Calculated properties

Crystal  Space group  Functional  Calculated least direct gap [eV]  Calculated band gap with spin-orbit coupling [eV]  Density [g/cm³]  Energy above competing phases [meV/atom]
Ba2BiRhO5  Cmcm  HSEsol  1.02  0.98  8.10  68